Simulation summary

- cubic ZrTi$_3$N (Pm$\bar{3}$m), neutral Ti antisite on the Zr site, relative to the pure elements, supercell of 35 atoms: r²SCAN E$_{form}$ -0.3 eV